Zr in P63/mmc, interstitial Co by PBEsol on r²SCAN geometries (remark: not checked against measurements) → solution energy (against bulk Co) 0.59 eV
Hf0.5Zr0.5O2, antipolar o-phase (Pbca), Ca on 3.12% of cation sites, 1.56% of O sites vacant for charge compensation and another 1.56% of O sites vacant without compensation, stress-free, Zr16Hf15CaO62 SQS supercell, one configuration by DFT-PBEsol (remark: not checked against measurements) → shortest edge of the pseudocubic cell 5.013 Å, middle edge of the pseudocubic cell 5.081 Å, longest edge of the pseudocubic cell 5.236 Å